Calculated properties

- Li5AgAs2 (P3m1): HSE06 hybrid DFT E_form -0.7 eV atom⁻¹
- LiY2TcH6 (Fm-3m): r2SCAN meta-GGA E_form -0.5 eV atom⁻¹